HSE06 run on extra O atom at an interstitial site near the amorphous HfO2/amorphous Al2O3 interface, 0.1 Å inside amorphous Al2O3 from interface 2, 1×Al + 2×Hf + 1×O bonding in charge state 0, 1×Al + 2×Hf in charge state -2 (remark: one site in one model; shallow levels aren't counted) finished: stable charge state at the a-HfO2 VBM = 0.00 e, defect charge state with the Fermi level at the conduction band edge of amorphous HfO2 = -2 e
TASK run on O vacancy with 2 added F atoms near the amorphous HfO2/amorphous SiO2 interface, 2.7 Å into the a-HfO2 from interface 1 (remark: one site in one model; shallow levels aren't counted; includes a wider rearrangement of the stack) finished: stable charge state at the a-HfO2 VBM = 2 e, defect charge state with the Fermi level at the conduction band edge of amorphous HfO2 = 0.00 e